Simulation summary

Calculations on Sn on Hf's site next to Sr on Hf's site in monoclinic HfO2 [P21/c] (charge -1, spin 1/2, about C1 symmetry) with DD-PBE0 on HSE06 geometries (remark: this charge is never the stable one) yield a total spin population on the Hf atoms of -0.02 electrons, a total spin population on the O atoms of 1.01 electrons, a total spin population on the Sn atoms of -0.01 electrons and a total spin population on the Sr atoms of 0.01 electrons.